Computed values

[HSE06] B-ditantalum pentoxide, Hᵢ center (remark: a lower state may be missing; a charge may not be stable; not checked against measurements): ZPL position for hole capture by a center of charge 0 = 4.45 eV, relaxation energy for hole capture in charge state 0 = 0.73 eV, average vibrational quantum for hole capture by a center of charge 0 = 92 meV, lower-bound estimate of the Huang–Rhys parameter S for hole trapping in charge state 0 = 7.9, crossing-point barrier for nonradiative multiphonon hole capture by the center in charge state 0 = 4.74 eV, PL peak position for radiative hole capture by the 0 charge state = 3.72 eV
[r2SCAN ΔSCF] a-In–Ga–Zn–O with cation ratio In:Ga:Zn = 2:1:1, Ga atom (with a share of the trapped electrons; neighbours O at 1.86, 1.91 and 1.97 Å; nearest metal Ga at 2.63 Å; 1.52 Å from the defect) at an O vacancy (charge 0; the missing O was bonded to 2 Ga and 1 Zn; nearest metals Ga at 1.4 Å, Ga at 1.5 Å, Zn at 2.1 Å, Ga at 2.8 Å and Ga at 3.7 Å) (remark: not checked against measurements; a learned potential made the glass): Ga 2p core-level binding energy shift relative to the Ga average in the defect-free film = -0.31 eV
[rev-vdW-DF2] CO-precovered Ir(111) (3.9 CO per nm²) with adsorbed C₂H₄, lateral cell area: 1.03 nm² (remark: this method missed its lab check on clean surfaces): E_ads (negative if bound) = -1.19 eV, adsorption energy difference from the bare surface (positive if weaker) = 0.20 eV
[RPA@PBEsol//r2SCAN+rVV10] fluorine atom bound to the bare copper(111) surface, surface coverage 1.14 /nm² (remark: not checked against measurements): adsorption energy E_ads (negative = exothermic) = -3.40 eV
[transition-state theory on ωB97M-V//r2SCAN+rVV10] a-HfO₂ (6.7 OH/nm²), Mo(C6H6)2 adsorbed, 1.19 nm² periodic slab, gas held at 10 Pa (remark: not checked against measurements; a structure isn't fully relaxed; one patch of a glass that a learned potential made): log10(equilibrium coverage) of the molecularly adsorbed species at 250 °C, as a fraction of sites and with reactions neglected = -1.1
[rev-vdW-DF2//r2SCAN+rVV10] SiMe2(NMe2)2 adsorbed on bare amorphous InGaZnO4, molecular adsorption, coverage 0.86 nm⁻² (remark: not checked against measurements; one small patch, and a learned potential made the glass): adsorption energy E_ads (negative = exothermic) = -1.73 eV
[rev-vdW-DF2] 3-layer stack of InSe in AbbA CaaC AbbA stacking, bottom-up stacking notation, uppercase anions, clamped-ion calculation with symmetric dual-gate doping and 300 K carriers, vacuum potentials extrapolated to the plane halfway between the outermost atoms and taken as top minus bottom (remark: the same calculation in r2SCAN+rVV10 missed its lab check): Δφ (3×10¹³ holes/cm²) = 0.0 mV, Δφ (1×10¹³ holes/cm²) = 0.0 mV, Δφ (0.3×10¹³ holes/cm²) = 0.0 mV, step in electrostatic potential with no mobile charge carriers = 0.0 mV, electrostatic potential step Δφ at a 2D electron density of 0.3×10¹³ cm⁻² = 0.0 mV, electrostatic potential step Δφ at a 2D electron density of 1×10¹³ cm⁻² = 0.0 mV
[ωB97M-V//r2SCAN+rVV10] TiF4 adsorbed on β-Si3N4(0001) with 6.0 NH2 and 6.0 NH per nm², coverage 0.67 per nm², intact (remark: not checked against measurements): adsorption energy E_ads (negative = exothermic) = -1.20 eV